| Formula | Case | Functional | Remark | Mean static permittivity (at fixed strain) | Lowest principal static permittivity (at fixed strain) | Middle principal static permittivity (at fixed strain) | Highest principal static permittivity (at fixed strain) |
|---|---|---|---|---|---|---|---|
| tetragonal ZrO2 (P42/nmc) whose cation sites are 12.5% Y and 6.25% Ti and whose O sites are 3.12% vacant for charge compensation | zero external stress, random alloy modelled by one Zr26Y4Ti2O62 SQS | r²SCAN+rVV10 | this method missed its lab check; the tetragonal cell is distorted, and is tetragonal only on average; the cell is held, and may deform if free | 33.0 | 26.3 | 36.0 | 36.8 |